* SnGe₂C₄Si [I4̄]: HSE12 (remark: doubtful: it includes the strain energy of another functional's geometry) energy of mixing from SnGe6Si and SnC6Si in the I-4 structure -205.3 meV/atom